compound	space group	method	heat of formation [eV atom⁻¹]
Cd3 Se1 Sn1 Te3	R3m, #160	r2SCAN+D3(BJ)	-0.4
Ag2 Na1 Rb1 Se2	P-3m1, #164	MS-PBEl	-0.6